First-principles data

rev-vdW-DF2 predicts that the band of the Si-O stretch of O bonded to Hf and Si (mixed with the symmetric Hf-O stretch of O bonded to Hf and Si; the higher in wavenumber of 2 such; one mode per cell) at the reacting site after the step Hf-O-H* + SiCl4 → Hf-O-SiCl3* + HCl (earlier: HfCl4 binds at O-H and loses Cl as HCl, then H2O replaces the grafted group's Cl with OH, releasing HCl (three times)) on α-cristobalite SiO₂(101) surface with 4.9 single silanol groups per nm² (lateral cell size 1.6 nm²) (remark: not checked against measurements; the product may have lower forms) has an out-of-plane IR intensity per cell of 140 km/mol. ωB97M-V//ωB97X-D3(BJ) predicts that the gas-phase dissociative ionization e⁻ + SiMe2(OMe)2 → SiMe2(OMe)⁺ + OCH3 + 2 e⁻ (remark: not checked against measurements) has a thermodynamic threshold (T = 0 K) of 11.05 eV. r2SCAN ΔSCF on r2SCAN+rVV10 geometries gives a C atom (in C5H8O2; bonded to O and 2 C, and to Ge of the surface) of reacted acetylacetone (enol) (inserted into a surface Ge-Si bond) on Si₀.₅Ge₀.₅(100) surface with OH bound to the Si atom and H to the Ge atom of each dimer, on alternating sides of the row (adsorbate coverage of 0.82 per nm²) (remark: not checked against measurements; one random arrangement of the alloy; other products may be lower) a ΔBE(C 1s) vs. C bound to O and 2 C in Hacac(g), with bonds of 1.25, 1.43 and 1.50 Å to heavy atoms of -2.40 eV, an initial-state part of the C 1s shift (relative to C bonded to O and 2 C in gaseous Hacac, 1.25, 1.43 and 1.50 Å from its heavy neighbours) of 0.01 eV and a final-state (screening) part of the C 1s shift (relative to C bonded to O and 2 C in gaseous Hacac, 1.25, 1.43 and 1.50 Å from its heavy neighbours) of -2.41 eV. r²SCAN predicts that C on As's site in zinc-blende GaAs (F-43m) (charge -1) (remark: such values missed their lab check; one k-point can split like atoms by about 0.3 eV) has a ΔE_B(As 3d) relative to the perfect crystal (initial state, mean of 12 atoms 3.9 Å from the defect centre) of -0.28 eV. LAK on r2SCAN geometries gives an O atom (bonded to 2 In and 2 Ga; 2.99 Å from the defect) at interstitial H (charge -1; as a hydroxyl; nearest metals In at 2.6 Å, In at 2.7 Å, Ga at 2.9 Å, Ga at 3.0 Å and Ga at 3.2 Å) in amorphous indium gallium oxide with an atomic In:Ga ratio of 1:2 (remark: such values missed their lab check; a learned potential made the glass; metals trap two of the electrons, and in HSE06 such forms are almost never as stable as charge +1; includes a lasting rearrangement of the glass) a ¹⁷O quadrupole coupling constant (C_Q) of -1.01 MHz. LAK on r2SCAN geometries gives a Ga atom (neighbours O at 1.82, 1.85 and 1.87 Å; nearest metal Zn at 3.04 Å; 1.8 Å from the defect) with the most spin in its sphere at an O vacancy (charge +1; the missing O was bonded to 1 In and 2 Ga; nearest metals Ga at 1.8 Å, Ga at 2.0 Å, In at 2.5 Å, In at 3.2 Å and Ga at 3.7 Å) in a-InGaZnO₄ obtained at a quenching rate of 3 K ps⁻¹ (remark: not checked against measurements; a learned potential made the glass; the isotropic part lacks core polarization; this form is never the stable one in HSE06) an isotropic hyperfine parameter for ⁶⁹Ga of 1003 MHz, a smallest-magnitude ⁶⁹Ga A-tensor principal value of 945 MHz, an intermediate-magnitude ⁶⁹Ga A-tensor principal component of 947 MHz and a principal ⁶⁹Ga hyperfine coupling constant of largest magnitude of 1116 MHz. r2SCAN+rVV10 predicts that the reaction [C2H3O2]* + MoF6 → F* + [C2H3O2]MoF5* at a full inhibitor layer of acetic acid (bound by AcOH → C2H3O2* + ½ H2; 5.6 per nm²) on bare (100) face of TiN (lateral cell area: 1.78 nm²) (remark: not checked against measurements) has a ΔE, separated reactants → adsorbed products of -1.74 eV. r²SCAN predicts that polar orthorhombic (Pca21) Hf0.5Zr0.5O2 with Al on 12.5% of the cation sites and Nb on 12.5% of the cation sites (stress-free, one quasi-random Hf12Zr12Al4Nb4O64 cell, single domain, axis 1 the long one and 3 along the polarization as counted from fluorite) (remark: not checked against measurements; functionals disagree widely) has a d33,f of a substrate-clamped film along the c axis of -16.49 pm/V. ωB97M-V/SMD//B3LYP-D4 predicts that the aqueous cleavage of the Ge-O bond of Ge(OH)3-OSiH3 (a cluster model of SiGe's oxide) by HCl (3 further explicit waters, etchant at 1 mol/L, its parts already together, associative path) (remark: this method missed its lab check) has a ΔE_elec of the product complex vs. separated reactants of -41.6 kJ/mol. r²SCAN gives a vacancy of Hf in monoclinic HfO2 (P21/c) (net spin 0 μB at charge -2 and 1 μB at charge -3, in a metastable form at charge -2) (remark: one charge is never the lowest (negative U); one vibration describes it poorly; from an extrapolated curve; such barriers missed their lab check, and real ones can be far lower) a Marcus barrier for electron capture in charge state -2 of 0.03 eV. r2SCAN ΔSCF on r2SCAN+rVV10 geometries gives a Pt atom (bonded to 4 C, and to 2 Si of the surface) of intact adsorbed Pt(MeCp)Me3 on TiSi₂(001) (Strukturbericht C54, clean surface) (adsorbate coverage of 0.64 per nm²) (remark: not checked against measurements; the thin slab distorts; the surface is metastable, as it has a lower form; partly dissociated, with a bond stretched by over 18%; at best metastable, as a reacted form is lower; less sure for a transition metal in a compound) a core-level Pt 4f7/2 binding-energy shift (relative to Pt bonded to 8 C in gaseous Pt(MeCp)Me3, after adding the adsorbate-free surface's work function) of -2.06 eV, an initial-state part of the Pt 4f7/2 shift (relative to Pt bonded to 8 C in gaseous Pt(MeCp)Me3, after adding the adsorbate-free surface's work function) of 0.59 eV and a final-state (screening) part of the Pt 4f7/2 shift (relative to Pt bonded to 8 C in gaseous Pt(MeCp)Me3, after adding the adsorbate-free surface's work function) of -2.65 eV. HSE gives Fe incorporated on the Si sublattice (Fe_{Si}) in 4H-carborundum (4H polytype, charge 0, spin 2, on the hexagonal site of Si, about Cs symmetry, nucleus: C with 3 Si at 1.85 to 1.86 Å and 1 Fe at 1.98 Å, 1.98 Å from the atom with the most spin) an A_iso(¹³C) of 7.14 MHz, an anisotropic ¹³C HFC A_aniso (A∥ = A_iso + 2A_aniso) of 4.12 MHz, an integrated spin magnetization in the atom's Voronoi volume of 0.154 electrons, a PAW-sphere s spin population of the atom of 0.006 electrons and a p-orbital spin population in the atom's PAW sphere of 0.067 electrons. PBEsol + transition-state theory with r2SCAN vibrations gives V vacancy in VSi2 (P6222) (remark: the same calculation in r2SCAN missed its lab check on diffusion in compounds; a lower path may exist) a log₁₀ of the defect's own diffusivity parallel to c (cm²/s, not multiplied by defect concentration) at 300 °C of -42.7. r2SCAN+rVV10 gives the band of the bend of GeH bonded to Cl and two Si (the lower in wavenumber of 2 such; one mode per cell) at the reacting site before the step Cl* + H* → HCl(g) (with one atom from each of two neighbouring top atoms that aren't dimerised (GeH-Cl and GeH-H); each site atom also has an outer H) on otherwise H-passivated Si(001)-(2×1) surface (lateral cell size 2.4 nm²) (remark: not checked against measurements; this method's intensities are noisy on Si and Ge, and weak ones by twofold or more) an out-of-plane IR intensity per cell of 0.0 km/mol. transition-state theory on optB88-vdW//r2SCAN+rVV10 gives the reaction aniline → NHPh* + H* (by N-H scission) on amorphous Al2O3 with 7.2 F per nm² (1.11 nm² cell, gas at 10 Pa) (remark: r2SCAN+rVV10 missed its lab check on sticking probabilities; includes a rearrangement of the surface; one patch of a glass that a learned potential made; the slab has a lower form; with estimated vibrations) a log10 of the forward rate constant from the adsorbed state (s⁻¹) at 250 °C of -4.3. rev-vdW-DF2 gives W in place of one Nb atom 4.6 Å below the Nb(110) surface (remark: this method missed its lab check on pure metals) an energy to replace one niobium atom with tungsten using the elemental solids as reservoirs of -0.12 eV.